Calculated properties

- hexagonal Sr3SCl4 (space group P6_3mc, no. 186): r2SCAN meta-GGA D_calc 3.00 g/cc, E_compound − E_competing phases 57 meV per atom, cohesive energy (E_coh) 4.39 eV per atom
- BaZnSbH (space group P4/nmm): GGA-PBE D_calc 5.61 g/cc, cohesive energy (E_coh) 2.55 eV per atom, density of states at the Fermi level 0.13 per eV per atom
- orthorhombic V3CN (space group Fddd, no. 70): r2SCAN meta-GGA D_calc 5.93 g/cc, E_compound − E_competing phases 56 meV per atom, cohesive energy (E_coh) 6.15 eV per atom, density of states at the Fermi level 0.59 per eV per atom
- rhombohedral ZrCl3 (space group R-3c, no. 167): r2SCAN+rVV10 D_calc 3.30 g/cc, E_compound − E_competing phases 110 meV per atom, cohesive energy (E_coh) 4.48 eV per atom, density of states at the Fermi level 0.27 per eV per atom [experiment: ZrCl3 (hexagonal): density 3 g/cm³]
- orthorhombic Gd6Mg2Zn (space group Immm, no. 71): GGA-PBE D_calc 6.75 g/cc, E_compound − E_competing phases 22 meV per atom, cohesive energy (E_coh) 3.01 eV per atom, density of states at the Fermi level 1.29 per eV per atom
- orthorhombic CuMoCl4 (space group Cmcm, no. 63): r2SCAN+U+rVV10 D_calc 3.87 g/cc, E_compound − E_competing phases 57 meV per atom
- triclinic HBr2 (space group P-1, no. 2): r2SCAN+rVV10 D_calc 3.59 g/cc, E_compound − E_competing phases 5 meV per atom, cohesive energy (E_coh) 1.94 eV per atom
- Al2SiO2N2 (space group P21/m): r2SCAN meta-GGA D_calc 3.01 g/cc, E_compound − E_competing phases 106 meV per atom, cohesive energy (E_coh) 6.08 eV per atom [experiment: Al2SiO2N2 (phase not stated): density 3.1 g/cm³]
- triclinic Sr2Pt5O12 (space group P-1, no. 2): r2SCAN+rVV10 D_calc 8.20 g/cc, E_compound − E_competing phases 40 meV per atom, cohesive energy (E_coh) 4.83 eV per atom
- orthorhombic CsReN2S (space group Pbcm, no. 57): r2SCAN meta-GGA D_calc 4.45 g/cc, cohesive energy (E_coh) 4.65 eV per atom
- monoclinic Li2Cu3AlO6 (space group C2/m, no. 12): r2SCAN meta-GGA D_calc 5.00 g/cc, cohesive energy (E_coh) 4.56 eV per atom
- monoclinic CsNaCrN2 (space group C2/m, no. 12): r2SCAN meta-GGA D_calc 4.27 g/cc, E_compound − E_competing phases 32 meV per atom, cohesive energy (E_coh) 3.41 eV per atom
- hexagonal LiFe6P4 (space group P-6m2, no. 187): r2SCAN meta-GGA D_calc 5.91 g/cc, cohesive energy (E_coh) 4.30 eV per atom, density of states at the Fermi level 0.45 per eV per atom
- Li3Fe3MoO8 (space group R-3m): r2SCAN+U D_calc 4.51 g/cc, E_compound − E_competing phases 98 meV per atom
- triclinic SbAs3Se6 (space group P1, no. 1): r2SCAN+D4 D_calc 4.99 g/cc, E_compound − E_competing phases 9 meV per atom
- Mg4NiSiH4 (space group Amm2): r2SCAN meta-GGA D_calc 2.35 g/cc, E_compound − E_competing phases 59 meV per atom, cohesive energy (E_coh) 2.79 eV per atom
- orthorhombic TcP (space group Pnma, no. 62): r2SCAN meta-GGA D_calc 7.91 g/cc, cohesive energy (E_coh) 5.46 eV per atom, density of states at the Fermi level 0.69 per eV per atom
- monoclinic GeCl3F (space group P2_1/c, no. 14): r2SCAN+D4 D_calc 2.46 g/cc
- La2MgVO6 (space group P21/c): r2SCAN+U D_calc 6.18 g/cc, E_compound − E_competing phases 28 meV per atom
- orthorhombic CaNiRu2B2 (space group Imma, no. 74): r2SCAN meta-GGA D_calc 7.17 g/cc, cohesive energy (E_coh) 5.62 eV per atom, density of states at the Fermi level 0.39 per eV per atom
- rhombohedral La4Yb3Rh4Te5 (space group R-3m, no. 166): GGA-PBE D_calc 7.64 g/cc, E_compound − E_competing phases -2 meV per atom, cohesive energy (E_coh) 4.79 eV per atom, density of states at the Fermi level 0.42 per eV per atom
- monoclinic CuVF7 (space group P2_1/m, no. 11): r2SCAN+U D_calc 3.31 g/cc, E_compound − E_competing phases 21 meV per atom
- UTiO5 (space group C2/c): r2SCAN meta-GGA D_calc 6.68 g/cc, E_compound − E_competing phases -14 meV per atom, cohesive energy (E_coh) 6.77 eV per atom
- rhombohedral CuCN (space group R3m, no. 160): r2SCAN meta-GGA D_calc 4.19 g/cc, cohesive energy (E_coh) 5.01 eV per atom [experiment: CuCN (phase not stated): density 2.92 g/cm³ (298 K)]
- trigonal Pb6Mg2Ge11O30 (space group P3, no. 143): r2SCAN+rVV10 D_calc 6.79 g/cc, E_compound − E_competing phases 26 meV per atom
- rhombohedral Sr9Ni (space group R3m, no. 160), spin-restricted: r2SCAN meta-GGA D_calc 2.77 g/cc, cohesive energy (E_coh) 2.06 eV per atom, density of states at the Fermi level 0.844 per eV per atom
- PbCO3 (space group Cc): r2SCAN meta-GGA D_calc 6.24 g/cc, E_compound − E_competing phases 23 meV per atom, cohesive energy (E_coh) 5.26 eV per atom [experiment: PbCO3 (Pnma): cohesive energy 2358.3 kJ/mol (298.15 K, atomisation enthalpy at 298 K); PbCO3 (cerussite, Pnma): density 6.6 g/cm³ (specific gravity)]
- orthorhombic Cs2Tl7I9 (space group Fmm2, no. 42): GGA-PBE D_calc 3.52 g/cc, E_compound − E_competing phases 55 meV per atom, cohesive energy (E_coh) 2.34 eV per atom
- tetragonal KAuBr4 (space group I4/mcm, no. 140): GGA-PBE D_calc 4.18 g/cc, E_compound − E_competing phases 37 meV per atom, cohesive energy (E_coh) 2.29 eV per atom [experiment: KAuBr4 (P21/c): density 4.84 g/cm³ (pycnometry)]
- orthorhombic LaAu3 (space group Cmcm, no. 63): r2SCAN meta-GGA D_calc 13.54 g/cc, cohesive energy (E_coh) 4.32 eV per atom, density of states at the Fermi level 0.39 per eV per atom
- hexagonal TlTaS3 (space group P6_3mc, no. 186): r2SCAN meta-GGA D_calc 6.31 g/cc, E_compound − E_competing phases 64 meV per atom, cohesive energy (E_coh) 4.65 eV per atom
- Fe3GaO6 (space group Pc): r2SCAN meta-GGA D_calc 5.58 g/cc, E_compound − E_competing phases 25 meV per atom, cohesive energy (E_coh) 5.15 eV per atom